DFT results

PBEsol predicts that a F_i center in diamond (carbon) (defect charge of -1) (remark: from a small supercell, whose images affect the defect strongly; rough, as an atom is too loosely held to be harmonic) has a F–C stretching force constant for the nearest C atom of 19.3 eV/Å², a F–C stretching force constant for the 2nd nearest C atom of 4.4 eV/Å², a F–C bond-stretching force constant k (3rd closest C atom) of 13.8 eV/Å² and a radial spring constant between fluorine and the 4th to 5th closest carbon atoms of 13.6 eV/Å².